An Ar_i center in ordered In0.125Al0.875N (space group Cm) (ordered phase of the alloy) was studied in r2SCAN, where its shortest Ar–N bond length, q = +2 equals 1.93 Å, its shortest Ar–N bond length, q = +1 equals 2.10 Å and its shortest Ar–Al bond length, q = 0 equals 2.10 Å.